Computed values

a-B0.7Si0.24Sr0.06O1.59 by r2SCAN+rVV10 (remark: a learned potential made the glass) => density 2.194 g/cm³, Young's modulus 33.5 GPa, mean coordination of the cations 3.57, mean bond length 1.605 Å, formation energy -2.69 eV/atom
a-Sn0.55In0.22Al0.13Zn0.1O1.725 by DFT (r2SCAN) (remark: a learned potential made the glass) => static dielectric constant 14.1
a-Si-H-N-C (26 at.% H, 23 at.% N and 18 at.% C, balance Si, ρ = 2.713 g/cm³) by r2SCAN with HSE06's shift (remark: a learned potential made the glass; this method failed a lab check: refractive index) => refractive index at 633 nm 2.345
a-HfAlOxNy (Hf:Al = 79:21, O:N = 93:7) by r2SCAN with HSE06's shift (remark: a learned potential made the glass) => calculated Tauc gap 4.50 eV, refractive index at 633 nm 2.077
a-Ge0.18As0.27Sb0.1Se0.086S0.365 by r2SCAN+D3 (remark: a learned potential made the glass) => formation energy -0.112 eV/atom
a-SiCaOxNy (Si:Ca = 60:40, O:N = 52:48) by r2SCAN with HSE06's shift (remark: a learned potential made the glass) => calculated Tauc gap 4.80 eV, refractive index at 633 nm 1.837
amorphous Ga30Ge27Te35Se8 by DFT (r2SCAN) (remark: a learned potential made the glass) => static dielectric constant 19.4
a-SiZrOxNy (Si:Zr = 95:5, O:N = 41:59) by r2SCAN with HSE06's shift (remark: a learned potential made the glass) => calculated Tauc gap 4.01 eV, refractive index at 633 nm 1.852